{"compound": "AlInPAs", "space_group": "#6", "method": "DFT (PBEsol)", "conduction-band effective mass [m0]": 0.10}
{"compound": "Y3Sc2InN6", "space_group": "#8", "method": "DFT (PBE)", "orientationally averaged effective hole mass (harmonic average) [m0]": 0.398}
{"compound": "Hf2TiCN2", "space_group": "P3m1", "system": "Cl substituting for C, 1 in 4", "method": "r2SCAN meta-GGA", "remark": "doubtful", "substitution energy [eV]": 2.41}
{"compound": "CdSiCS(11-20) slab", "space_group": "#156", "system": "8.3 Å film", "method": "DFT (PBEsol)", "valence band maximum below the vacuum level [eV]": 4.67}